According to r²SCAN, the (010) surface of Ga3NPAs (Imm2) (5.5 Å film) has a surface energy of 0.9 J/m².
According to BLYP, the (110) surface of CdBa2P2 (Cmc2_1) (12.9 Å film) (remark: doubtful: it includes the strain energy of another functional's geometry) has a surface energy of 0.7 J/m².
According to MACE-MPA-0 (machine-learned potential), the (100) surface of SrNiSi3 (I4mm) (8.3 Å film) has a surface energy of 0.9 J/m².
According to SevenNet-l3i5 (machine-learned potential), the (101) surface of Cu2ZrF8 (I422) (14.1 Å film) has a surface energy of 0.4 J/m².
At the HSE level, the (10-11) surface of PtAg (R-3m) (7.2 Å film) (remark: doubtful: it includes the strain energy of another functional's geometry) shows a surface energy of 1.3 J/m².
According to r²SCAN, the (110) surface of BiSnAu (F-43m) (4.8 Å film) has a surface energy of 0.3 J/m².
According to r²SCAN, the (110) surface of Ca2PdAu (Fm-3m) (10.0 Å film) has a surface energy of 0.7 J/m².
At the SevenNet-0 (machine-learned potential) level, the (100) surface of CrB-type WB (9.5 Å film) shows a surface energy of 2.9 J/m².
At the HSE level, the (100) surface of ordered Cs0.5Rb0.5BrF (I4mm) (10.4 Å film) shows a surface energy of 0.2 J/m².
At the PET-OMat-S (machine-learned potential) level, the (100) surface of SnPb2S3 (Imm2) (8.3 Å film) shows a surface energy of 0.2 J/m².
According to r²SCAN, the (10-10) surface of LaCuGa (P-62m) (12.2 Å film) has a surface energy of 1.1 J/m².
At the DFT-LDA level, the (001) surface of Ca2SrTe3 (Immm) (13.6 Å film) shows a surface energy of 0.8 J/m².
According to GGA-PBEsol, the (100) surface of Zn2Ni6Pt (C2/m) (11.3 Å film) has a surface energy of 2.1 J/m².
According to HSEsol, the (11-20) surface of CuNb2CS2 (P3m1) (5.0 Å film) (remark: doubtful: it includes the strain energy of another functional's geometry) has a surface energy of 1.5 J/m².
At the HSE12s level, the (100) surface of LaRhGa (P4/nmm) (10.7 Å film) (remark: doubtful: it includes the strain energy of another functional's geometry) shows a surface energy of 1.1 J/m².
At the vdW-DF-cx level, the (100) surface of Zn2Cu4Y (I4/mmm) (6.4 Å film) (remark: doubtful: it includes the strain energy of another functional's geometry) shows a surface energy of 2.0 J/m².
According to PBEsol+D3(BJ), the (100) surface of Sn2ZnBeAs4 (I-4) (14.3 Å film) (remark: doubtful: it includes the strain energy of another functional's geometry) has a surface energy of 1.1 J/m².
According to r²SCAN, the (010) surface of SnKH (P2_1/m) (9.2 Å film) has a surface energy of 0.4 J/m².
According to HSE, the (001) surface of ordered Ta0.2Nb0.8 (I4/m) (8.2 Å film) (remark: doubtful: it includes the strain energy of another functional's geometry) has a surface energy of 2.4 J/m².
At the r²SCAN level, the (10-10) surface of ScYN2 (R-3m) (4.8 Å film) shows a surface energy of 3.1 J/m².
According to HSE, the (100) surface of AuScBa (P4/nmm) (14.5 Å film) (remark: doubtful: it includes the strain energy of another functional's geometry) has a surface energy of 0.7 J/m².
At the r²SCAN level, the (100) surface of Ti3B4 (Immm) (7.6 Å film) shows a surface energy of 3.6 J/m².
At the MACE-MPA-0 (machine-learned potential) level, the (001) surface of VLuO4 (P2/c) (5.1 Å film) shows a surface energy of 0.5 J/m².
At the PET-OMat-S (machine-learned potential) level, the (11-20) surface of Bi2PtNi (P-3m1) (10.7 Å film) shows a surface energy of 0.6 J/m².